Computed values

LiCdBO3 (P-6), electrons by r2SCAN with spin–orbit coupling -> maximum PF/τ at 300 K 2.9 ×10¹⁰ W/(m K² s), maximum PF/τ at 600 K 8.1 ×10¹⁰ W/(m K² s), maximum PF/τ at 900 K 15 ×10¹⁰ W/(m K² s)
CdBeSi2As4 (No. 82), conduction-band electrons by r2SCAN with spin–orbit coupling -> maximum PF/τ at 300 K 17 ×10¹⁰ W/(m K² s), maximum PF/τ at 600 K 59 ×10¹⁰ W/(m K² s), maximum PF/τ at 900 K 100 ×10¹⁰ W/(m K² s)
beta-TiBa2O4, conduction-band electrons by r2SCAN with spin–orbit coupling -> maximum PF/τ at 300 K 7.5 ×10¹⁰ W/(m K² s), maximum PF/τ at 600 K 16 ×10¹⁰ W/(m K² s), maximum PF/τ at 900 K 23 ×10¹⁰ W/(m K² s)
Au2AsP2 (No. 12), conduction-band electrons by HSE06 with spin–orbit coupling -> maximum PF/τ at 300 K 2.8 ×10¹⁰ W/(m K² s), maximum PF/τ at 600 K 12 ×10¹⁰ W/(m K² s), maximum PF/τ at 900 K 28 ×10¹⁰ W/(m K² s)